DFT results

* clean Y2O3(111) surface of the bixbyite phase, ligand transfer O* + SiF4 → O-SiF3* + F*, which hands F to a top Y atom (originally bonded to 5 O), 1.94 nm² surface cell: r²SCAN+rVV10 transition-state Bader charge of the reacting Y atom 2.21 e, transition-state Bader charge of the reacting O atom -1.61 e, transition-state Bader charge of the reacting Si atom 3.37 e, transition-state Bader charge of the reacting F atom -0.85 e